Computed values

La replacing Hf complexed with W replacing Hf in ordered Hf₀.₅Zr₀.₅O₂ (space group Pc, No. 7) (polar orthorhombic phase, Hf and Zr in alternate (001) planes, charge -1, spin 1, about C1 symmetry, nucleus: Zr with 7 O at 2.01 to 2.34 Å, 3.44 Å from the atom with the most spin) was studied in r²SCAN on HSE06 geometries (remark: not checked against measurements), where its quadrupolar coupling constant of ⁹¹Zr equals 18.8 MHz.